When Eu1 Li2 S2 in #164 (U: 5, valence: 2) is calculated with r2SCAN+U, with Eu²⁺ and U = 5 eV, the Eg (r2SCAN+U, 4f electrons included) is 2.03 eV.